We ran G0W0@ωB97X-D3(BJ)//ωB97X-D3(BJ) on gaseous RhCp(CO)(PF3) (name: carbonyl(cyclopentadienyl)(trifluorophosphine)rhodium) (remark: not checked against measurements) and found that its binding energy of occupied level 7 (counted from the highest, with levels of like energy grouped) is 12.9 eV, its binding energy of occupied level 8 (counted from the highest, with levels of like energy grouped) is 13.7 eV, its binding energy of occupied level 9 (counted from the highest, with levels of like energy grouped) is 14.3 eV, its binding energy of occupied level 10 (counted from the highest, with levels of like energy grouped) is 14.5 eV, its binding energy of occupied level 11 (counted from the highest, with levels of like energy grouped) is 15.5 eV and its binding energy of occupied level 12 (counted from the highest, with levels of like energy grouped) is 15.6 eV.
When gaseous Si(OH)(OMe)3 (name: hydroxytrimethoxysilane) is calculated with G0W0@ωB97X-D3(BJ)//ωB97X-D3(BJ), the binding energy of occupied level 7 (counted from the highest, with levels of like energy grouped) is 15.1 eV, the binding energy of occupied level 8 (counted from the highest, with levels of like energy grouped) is 15.2 eV, the binding energy of occupied level 9 (counted from the highest, with levels of like energy grouped) is 15.5 eV, the binding energy of occupied level 10 (counted from the highest, with levels of like energy grouped) is 15.7 eV, the binding energy of occupied level 11 (counted from the highest, with levels of like energy grouped) is 15.9 eV and the binding energy of occupied level 12 (counted from the highest, with levels of like energy grouped) is 16.6 eV.
We ran G0W0@ωB97X-D3(BJ)//ωB97X-D3(BJ) on gaseous ScBr (name: scandium monobromide) (remark: not checked against measurements; a ground state's spin is unsure) and found that its binding energy of occupied level 7 (counted from the highest, with levels of like energy grouped) is 39.0 eV.
When gaseous InCl(OH) (name: chloro(hydroxo)indium) is calculated with G0W0@ωB97X-D3(BJ)//ωB97X-D3(BJ) (remark: not checked against measurements), the binding energy of occupied level 7 (counted from the highest, with levels of like energy grouped) is 13.8 eV, the binding energy of occupied level 8 (counted from the highest, with levels of like energy grouped) is 16.1 eV, the binding energy of occupied level 9 (counted from the highest, with levels of like energy grouped) is 24.0 eV, the binding energy of occupied level 10 (counted from the highest, with levels of like energy grouped) is 25.4 eV, the binding energy of occupied level 11 (counted from the highest, with levels of like energy grouped) is 25.5 eV and the binding energy of occupied level 12 (counted from the highest, with levels of like energy grouped) is 25.6 eV.